DFT results

crystal	symmetry	case	functional	result
AlAu3Pd4	I4/mmm, tetragonal	neutral Pd vacancy, 32-atom simulation cell	rev-vdW-DF2	density of electronic states g(E) within roughly 0.4 eV on either side of the Fermi level 0.353 states/eV per atom
Cu3Ni4	I4/mmm, tetragonal	-	DFT (r2SCAN)	density of electronic states g(E) within roughly 0.4 eV on either side of the Fermi level 0.854 states/eV per atom; spin polarization near EF -64.29 %; maximum local spin moment 0.679 μB